- amorphous SiO2 with 4.1 OH per nm², MoCl5 adsorbed on a full inhibitor layer of benzotriazole (bound by benzotriazole + OH* → C6H4N3* + H2O; 2.1 per nm²), 1.45 nm² cell: transition-state theory on rev-vdW-DF2//r²SCAN+rVV10 (remark: not checked against measurements; one patch of a glass that a learned potential made; the slab has a lower form; with estimated vibrations) Arrhenius desorption activation energy of the intact molecule at 400 °C 0.80 eV, common logarithm of k$_{des}$ in s⁻¹ for the molecularly adsorbed species leaving intact at 250 °C 10.1, common logarithm of k$_{des}$ in s⁻¹ for the molecularly adsorbed species leaving intact at 400 °C 11.9, common logarithm of k$_{des}$ in s⁻¹ for the molecularly adsorbed species leaving intact at 550 °C 12.9